RPBE-D3//r²SCAN+rVV10 run on NMe3 adsorbed on amorphous SiO2 with 4.1 OH per nm², coverage 0.69 per nm², reacted: C3H10N (with H from the surface, unbound) (remark: the same calculation in r2SCAN+rVV10 missed its lab check; one small patch, and a learned potential made the glass; the surface is metastable, as it has a lower form; other products may be lower) finished: reactive adsorption energy relative to the gas-phase molecule (negative = exothermic) = -1.24 eV
vdW-DF2 run on EtSH adsorbed on W(110), with half a layer of O in threefold hollows (2×1), coverage 0.88 per nm², reacted: split into C2H5S (on W) and H (on W), 1 S-H bond opened (remark: not checked against measurements; other products may be lower) finished: reactive adsorption energy relative to the gas-phase molecule (negative = exothermic) = -1.56 eV